Computed values

compound & space group & case & theory & remark & result \\
\hline
the gas-phase dissociative electron attachment e⁻ + ReH3 → ReH2⁻ + H & - & - & r²SCAN-D4//ωB97X-D3(BJ) & not checked against measurements; a ground state's spin is unsure & thermodynamic threshold energy at 0 K 1.55 eV \\
CH3C(CH2)CH3 on Mo(321) & - & - & optB88-vdW//rev-vdW-DF2 & the same calculation in rev-vdW-DF2 missed its lab check & Ead (negative = bound) -1.67 eV; formation energy ΔEf with respect to gaseous CH4 and H2 1.60 eV \\
gaseous FeH2(CO)4 & - & name: tetracarbonyldihydridoiron & ωB97M-V//ωB97X-D3(BJ) & - & weight of Fe-centered 3d orbitals in the vertical-ionization hole orbital 84 %; weight of O-centered 2p orbitals in the vertical-ionization hole orbital 9 %; weight of C-centered 2p orbitals in the vertical-ionization hole orbital 6 %; root-mean-square orbital radius r_rms of the electron removed by vertical ionization 1.2 Å \\
L12 scandium trialuminide & Pm-3m & Al-on-Sc antisite defect (Al_Sc) & RPBE & not checked against measurements & one third of the trace of the isotropic elastic dipole tensor, Tr(P)/3 (positive if the defect expands the lattice) 0.1 eV \\
a-InGaZnO (In:Ga:Zn = 10:1:1) & - & O atom (bonded to 4 In; 3.29 Å from the defect) at an O vacancy (charge 0; the missing O was bonded to 4 In; nearest metals In at 1.9 Å, In at 2.1 Å, In at 2.3 Å, In at 2.3 Å and In at 3.4 Å) & r²SCAN & not checked against measurements; a learned potential made the glass; with the core hole its sign may differ & initial-state O 1s core-level shift (CLS) from the mean O binding energy in the defect-free film -0.27 eV; initial-state chemical shift of the O 1s XPS binding energy from the same atom's defect-free value 0.06 eV \\
the aqueous cleavage of the B-O bond of B(OH)2-OB(OH)2 (a cluster model of B2O3) by water & - & 3 further explicit waters, in pure water, associative path & DLPNO-CCSD(T)/CBS//B3LYP-D4 plus ωB97M-V/SMD solvation & this method missed its lab check; the change with temperature is unreliable & log10 of the pseudo-first-order Eyring rate constant per bond in s⁻¹ at 80 °C in pure water 3.3; log10 of the pseudo-first-order Eyring rate constant per bond in s⁻¹ at 160 °C in pure water 3.5 \\
(0001) surface of β-Si3N4 bearing 6.0 NH2 and 6.0 NH per square nanometer & - & band of the bend of NH bonded to two Si (the highest in wavenumber of 4 such; one mode per cell) at the reacting site before the step N-HfCl3* + NH3 → N-HfCl2(NH2)* + HCl (earlier: HfCl4 binds at N-H and loses Cl as HCl), lateral cell size 1.5 nm² & PBEsol & not checked against measurements; rough, from few k-points & IIR per cell (in-plane, x + y) 140 km/mol \\
SiH4* dissociation to SiH3* and H* on NiSi(010) with mixed Ni/Si termination (indexed with b < a < c) & - & - & harmonic transition-state theory on optB88-vdW//rev-vdW-DF2 & the same calculation in rev-vdW-DF2 missed its lab check on barriers & base-10 logarithm of the forward reaction rate constant in s⁻¹ at 200 °C 12.0; base-10 logarithm of the forward reaction rate constant in s⁻¹ at 300 °C 12.2; base-10 logarithm of the forward reaction rate constant in s⁻¹ at 400 °C 12.4; common logarithm of the reaction probability per molecule striking the surface from the gas at 300 °C 0.0 \\
methylated amorphous SiO2 (a model of SiOCH), with 2.8 Si-CH3 and 1.4 OH per nm² & - & isopropoxodimethylaluminium adsorbed, 1.45 nm² cell, gas at 10 Pa & transition-state theory on r²SCAN+rVV10 & not checked against measurements; one patch of a glass that a learned potential made; the slab may have a lower form & log10 of the equilibrium fractional coverage by the intact molecule at 250 °C, ignoring reactions -5.1 \\
a-InGaZnO (In:Ga:Zn = 1:1:2) & - & H atom (neighbours Zn at 2.20 Å (which has 4 O), In at 2.25 Å (5 O); nearest O at 1.83 and 2.63 Å; H at 0.787 Å) at an O vacancy holding two H (charge +1; as H2; the missing O was bonded to 2 In and 2 Zn; nearest metals In at 2.1 Å, Zn at 2.3 Å, In at 2.6 Å, Zn at 3.0 Å and Ga at 3.4 Å) & r²SCAN & not checked against measurements; a learned potential made the glass; it may ionize in a larger cell; this form is never the stable one in HSE06 & Fermi contact term of the ¹H hyperfine interaction 135 MHz; ¹H A-tensor principal value (smallest by absolute value) 133 MHz; ¹H hyperfine coupling tensor principal component (intermediate in magnitude) 135 MHz; largest-magnitude principal value of the ¹H hyperfine tensor 138 MHz \\
amorphous InGaZnO4 cooled from the melt at 3 K/ps & - & O atom (bonded to 2 In, 1 Ga and 1 Zn; 3.13 Å from the defect) at an O vacancy (charge +2; the missing O was bonded to 2 Ga and 2 Zn; nearest metals Ga at 2.1 Å, Zn at 2.2 Å, Zn at 2.3 Å, Ga at 2.3 Å and In at 3.4 Å) & r²SCAN & such values missed their lab check; a learned potential made the glass & oxygen-17 quadrupolar coupling C_Q -3.00 MHz; asymmetry parameter of the nuclear quadrupole interaction 0.24 \\
wurtzite zinc(II) oxide & P63mc & Zn-site Ru (Ru_Zn), ground-state configuration in each charge state & HSE06 & not checked against measurements & change in charged-state formation energy at EF = VBM, q = +2, hydrostatic ΔV/V = -1.5% 135 meV; change in charged-state formation energy at EF = VBM, q = +2, hydrostatic ΔV/V = +1.5% -136 meV; ΔE_form (-2% biaxial strain, (001) plane, q = +2, EF at VBM) 312 meV; ΔE_form (+2% biaxial strain, (001) plane, q = +2, EF at VBM) -331 meV; E_form(ε = -1%) − E_form(ε = 0), uniaxial σ ∥ [100], q = +2, EF = EV, lowest-energy orientation 78 meV; E_form(ε = +1%) − E_form(ε = 0), uniaxial σ ∥ [100], q = +2, EF = EV, lowest-energy orientation -13 meV \\
SiO2 on Si(001) (model 2) & - & Si atom (bonded to 1 H at 1.59 Å and 3 Si at 2.32 to 2.36 Å; bonded to the added H; 6.3 Å into the Si from the interface) at interstitial H (charge +1; 7.3 Å into the Si from the interface) in a stack & HSE06 & one small model of the interface & ground-state intrinsic atomic orbital (IAO) charge on the silicon atom 0.22 e \\
bare Ru(0001) & - & Mo atom (bonded to 6 F, and to Ru of the surface) of intact adsorbed MoF6, coverage 0.99 per nm² & PBEsol ΔSCF on r²SCAN+rVV10 geometries & its lab check passed, but had no case like this; its calibration, in a metal, may not carry over; at best metastable, as a reacted form is lower; less sure for a transition metal in a compound & Mo 3d5/2 core-level binding energy (CLBE, Fermi-level reference, aligned to one measured peak) 230.27 eV \\
Al3Ni intermetallic & Pnma & hop of a host Al atom into an adjacent Al vacancy, initial site Al 4c, final site Al 8d, separation 2.78 Å, fractional Δx = 0.16, Δy = 0.19, Δz = 0.45 & PBEsol & not checked against measurements & migration barrier 0.50 eV; reverse migration barrier 0.52 eV \\
BPSG with an atomic ratio B:P:Si = 3:2:14 (modeled as Si28B6P4O75) & - & one CO molecule, static geometry at the minimum-energy site of one simulation cell, centre 2.86 Å from the closest atom of the guest-free glass, closest contact C···O = 2.87 Å & r²SCAN+rVV10 & the glass is a bond-switching model & net molecular charge (Bader) 0.00 e; molecular bond length d 1.138 Å; greatest distance moved by any atom of the glass 1.05 Å; glass strain energy 0.05 eV; locked-in strain energy following removal of the guest species 0.04 eV \\
pristine α-Al2O3(0001) & - & surface Al atom (bonded to 3 O, and to O of the adsorbate; 0.4 Å above the adsorbate-free surface's top heavy atom) beside intact adsorbed AlMe2(OiPr), adsorption density 0.73 nm⁻² & HSE06 ΔSCF on r²SCAN+rVV10 geometries & its lab check passed, but had no case like this; its calibration, in a metal, may not carry over; at best metastable, as a reacted form is lower & EB(Al 2p3/2) (adsorbate-free surface E_vac = 0, calibrated to one experimental line) 78.82 eV \\
an isolated pair of neutral Cr and Zn atoms & - & lowest electronic state found, relative to the separate atoms & scalar-relativistic MP2 & not checked against measurements & E_int at R = 0.6 Å 625.5 eV; E_int at R = 0.7 Å 358.7 eV; E_int at R = 0.8 Å 218.9 eV; E_int at R = 0.9 Å 137.7 eV; E_int at R = 1 Å 88.01 eV; E_int at R = 1.1 Å 57.21 eV \\
wurtzite-type Ga0.75Sc0.25N with gadolinium substituted on 4.17% of the cation sites & - & stress-free, Ga34Sc12Gd2N48 SQS supercell, one configuration, monodomain & r²SCAN & the same calculation in r2SCAN+rVV10 missed its lab check & piezoelectric coefficient d33 10.1 pm/V; piezoelectric coefficient d31 -4.0 pm/V; piezoelectric coefficient d15 -3.5 pm/V; d33,f (clamped film, along c) 6.35 pm/V \\
the reaction CH3CHCHCH2* → CH2CHCHCH2* + H* on Ir(211) & - & - & optB88-vdW//rev-vdW-DF2 & not checked against measurements & ΔEr (each adsorbed species calculated separately) -0.56 eV \\
AlMe3 adsorbed on fluorinated anatase TiO2(001), with 4.7 terminal F per nm² & - & intact molecule, surface coverage 0.78 nm^-2 & ωB97M-V//r²SCAN+rVV10 & not checked against measurements; the real surface's reconstruction is left out; at best metastable, as a reacted form is lower in r2SCAN+rVV10 & ΔE_ads relative to ½ Al2(CH3)6(g) -0.92 eV \\
F-43m GaAs host with silicon incorporated at 3.12% of the gallium lattice positions (6.9×10²⁰ cm⁻³) & - & neutral dopants in a periodic supercell, undoped r2SCAN lattice parameters, without SOC & r²SCAN & the same calculation in HSE06 missed its lab check & calculated Eg(charged) − Eg(neutral) for the undoped host with as many extra electrons in jellium -0.004 eV \\
Pca2₁ Hf0.5Zr0.5O2 with 6.25% Ge on the cation sites & - & (001) film with εxx = εyy = 0% in the film plane, one Hf15Zr15Ge2O64 SQS supercell, all polar units switched together via the tetragonal phase & HSE06 on r²SCAN+rVV10 geometries & not checked against measurements; the tetragonal structure is distorted & ΔEsw (switching barrier) 29.8 meV per formula unit \\
gaseous IrHCl3 & - & name: trichlorohydridoiridium & ωB97X-D3(BJ) & - & zero point energy (ZPE) 0.321 eV; lowest harmonic vibrational frequency 49 1/cm; highest vibrational frequency in the harmonic approximation 2537 1/cm \\
gas-phase dissociative ionization e⁻ + VCl3(NMe2) → VCl3 + NMe2⁺ + 2 e⁻ & - & - & B2GP-PLYP-D3(BJ)//ωB97X-D3(BJ) & not checked against measurements; spin-contaminated; a ground state's spin is unsure; the ion is taken intact, though it has a lower isomer & thermodynamic threshold energy at 0 K 11.09 eV \\
gas-phase dissociation HfCl3(NEt2)⁻ → HfCl2(NEt2) + Cl⁻ & - & - & ωB97M-V//ωB97X-D3(BJ) & not checked against measurements & 0 K dissociation energy 2.40 eV \\
Sn-substituted rutile TiO2 (4 Sn_Ti per 8-f.u. cell) & - & single SQS, relaxed to zero stress, space group Cm, ideal rutile axes a ≤ b, single domain, 0 K, constant strain & LDA & the same calculation in r2SCAN+rVV10 missed its lab check; the cell is polar, so this may be a frozen ferroelectric's response; undoped rutile TiO2 comes out much too soft & min. principal dielectric constant (static) 40.8; second-largest principal static dielectric constant 43.4; largest principal static dielectric constant 45.6 \\
isolated selenium adatom on an unsupported 2H-MoS2 monolayer & - & - & r²SCAN+rVV10 & - & stable charge state at midgap Fermi level 0.00 e \\
O vacancy with extra H and F, near the a-SiO2/a-InGaZnO4 interface & - & 1.3 Å into the a-InGaZnO4 from interface 1 & HISS & one site in one model; a lower structure may be missing; not checked against measurements & passivation energy relative to H2 and F2 molecular reservoirs (negative = exothermic), EF at midgap of amorphous InGaZnO4 -5.18 eV; passivation reaction energy (negative if exothermic) from HF (Fermi level at mid-gap of amorphous InGaZnO4) -2.14 eV \\
the gas-phase dissociation CoCl2(PMe3) → CoCl(PMe3) + Cl & - & - & ωB97M-V//ωB97X-D3(BJ) & not checked against measurements & bond dissociation energy (BDE) at 0 K 3.58 eV \\
isolated slab with 5 metal-atom layers built from bulk ferroelectric Pca21 HfO2 in the (111) orientation & - & polar axis ∥ c, 1×2 cell (90 Å²), OH⁻ adsorption on the (+) face and H⁺ adsorption on the (−) face, 1 each per cell & r²SCAN+rVV10 & not checked against measurements & mean d(M–O_2c) at the P⁻ surface 1.99 Å; avg. O Bader charge (bound to 2 cations, negative polar face) -1.26 e; mean d(M–O_3c) at the P⁻ surface 2.13 Å; avg. O Bader charge (bound to 3 cations, negative polar face) -1.33 e; mean d(M–O_4c) at the P⁻ surface 2.18 Å; avg. O Bader charge (bound to 4 cations, negative polar face) -1.33 e \\
alpha-quartz germanium oxide & P3121 & interstitial H (H_i), charge 0, spin 1/2, about C1 symmetry, nucleus: Ge with 4 O at 1.73 to 1.75 Å, 3.21 Å from the atom with the most spin & HSE06 & this charge is never the stable one; the isotropic part lacks core polarization & ⁷³Ge Fermi contact hyperfine interaction -39.8 MHz; anisotropic ⁷³Ge hyperfine coupling constant b (A∥ = a + 2b) -1.05 MHz \\